Simulation summary

Crystal & Method & Result \\
\hline
Σ3(112) grain boundary in tungsten with segregated carbon & DFT-PBE & grain boundary energy -0.367 J m⁻²; segregation energy ΔE$_{seg}$ for the least favourably bound solute atom -1.65 eV; GB expansion δz 0.306 Å \\
B-doped Pd Σ11(113) grain boundary & our DFT code (PBE) & grain boundary energy 0.104 J m⁻²; embrittling potency -0.196 eV per solute; segregation energy ΔE$_{seg}$ for the least favourably bound solute atom -0.488 eV; GB expansion δz 0.260 Å \\
Σ5(310) Pt boundary containing Y solute & DFT-PBE & grain boundary energy -0.454 J m⁻²; solute segregation energy -2.11 eV per solute; embrittling potency -1.39 eV per solute; segregation energy ΔE$_{seg}$ for the least favourably bound solute atom -2.11 eV \\
B-doped Ta Σ5(310) GB (2 dopant atoms) & DFT-PBE & grain boundary energy -1.09 J m⁻²; segregation energy ΔE$_{seg}$ for the least favourably bound solute atom -2.74 eV; GB expansion δz 0.410 Å \\
Σ5(310) Ag boundary containing Y solute & VASP (PBEsol) & grain boundary energy -0.083 J m⁻²; interfacial work of separation 2.39 J m⁻²; segregation energy ΔE$_{seg}$ for the least favourably bound solute atom -1.17 eV; GB expansion δz 1.19 Å \\
C-doped Mo Σ5(210) GB (2 dopant atoms) & VASP (PBEsol) & grain boundary energy -2.17 J m⁻²; embrittling potency -0.462 eV per solute; GB expansion δz 0.567 Å \\
Ti Σ7(21$\bar{3}$0) grain boundary with P & VASP (PBEsol) & grain boundary energy 0.168 J m⁻²; solute segregation energy -0.839 eV per solute; segregation energy ΔE$_{seg}$ for the least favourably bound solute atom -0.839 eV; GB expansion δz 0.326 Å \\
Al Σ5(310) with Y & DFT-PBE & grain boundary energy -0.417 J m⁻²; interfacial work of separation 2.06 J m⁻²; segregation energy ΔE$_{seg}$ for the least favourably bound solute atom -1.41 eV; GB expansion δz 1.15 Å \\
Σ5(310) symmetric tilt grain boundary of Nb with segregated C and H & DFT-PBE & grain boundary energy 0.509 J m⁻²; solute segregation energy -0.714 eV per solute; embrittling potency -0.214 eV per solute; segregation energy ΔE$_{seg}$ for the least favourably bound solute atom -0.146 eV \\
Σ5(310) symmetric tilt grain boundary of Al with segregated Ca and H & DFT-PBE & grain boundary energy -0.780 J m⁻²; solute segregation energy -0.999 eV per solute; segregation energy ΔE$_{seg}$ for the least favourably bound solute atom -0.488 eV; GB expansion δz 1.39 Å \\
Zr-doped Pd Σ11(113) grain boundary & our DFT code (PBE) & grain boundary energy 0.265 J m⁻²; solute segregation energy -0.100 eV per solute; segregation energy ΔE$_{seg}$ for the least favourably bound solute atom -0.100 eV; GB expansion δz 0.622 Å \\
Au-doped Al Σ11(113) grain boundary & our DFT code (PBE) & grain boundary energy 0.201 J m⁻²; interfacial work of separation 1.57 J m⁻²; segregation energy ΔE$_{seg}$ for the least favourably bound solute atom -0.087 eV; GB expansion δz 0.604 Å \\